We ran DFT (PBEsol) on polar orthorhombic (Pca21) HfO2 with Ti on 12.5% of the cation sites ((001) film at +2% biaxial strain, one quasi-random Hf28Ti4O64 cell, uniform polarization reversal through the tetragonal structure) (remark: not checked against measurements; the tetragonal structure is distorted) and found that its E_reversed − E_initial (dopants fixed in place) is 5.0 meV per formula unit and its ½ΔP on switching, c-axis component is 41.6 μC/cm2.

When polar orthorhombic (Pca21) Hf0.5Zr0.5O2 with Be on 3.12% of the cation sites and compensating vacancies on 1.56% of the O sites ((001) film, 0% biaxial strain, Zr16Hf15BeO63 SQS cell, homogeneous polarization switching with polar and spacer layers interchanged) is calculated with DFT (PBEsol) (remark: not checked against measurements), the E_reversed − E_initial (dopants fixed in place) is 5.4 meV per formula unit and the ½ΔP on switching, c-axis component is 47.9 μC/cm2.